Calculated properties

r²SCAN run on (0001) ScCuSb surface (No. 187) finished: surface energy = 0.92 J/m2
r²SCAN run on Pd2GeSi (P21/m), (11-1) surface finished: surface energy = 1.16 J/m2
r²SCAN run on (010) MnFeSi2 surface (No. 4) finished: surface energy = 1.88 J/m2
r2SCAN+rVV10 run on SnSbTeSeI (P321), (0001) surface finished: surface energy = 0.10 J/m2
r²SCAN run on (10-11) Ti2Ta2AlC3 surface (No. 194) finished: surface energy = 2.49 J/m2
r²SCAN run on (0001) Zr4GaPb2N2 surface (No. 156) finished: surface energy = 0.11 J/m2
r2SCAN+rVV10 run on Ru2TeS3 (R3), (0001) surface (remark: may be polar) finished: surface energy = 1.49 J/m2
r2SCAN+rVV10 run on (021) Cs2SrF4 surface (No. 55) finished: surface energy = 0.43 J/m2
r²SCAN run on (10-10) Mn2Cr5SbO12 surface (No. 164) finished: surface energy = 1.72 J/m2
r2SCAN+rVV10 run on (11-1) CaBeI4 surface (No. 14) finished: surface energy = 0.22 J/m2
r²SCAN run on (20-1) Y8SnTa3O21 surface (No. 5) finished: surface energy = 1.17 J/m2
r²SCAN run on (103) Hf2ZrO6 surface (No. 136) finished: surface energy = 1.57 J/m2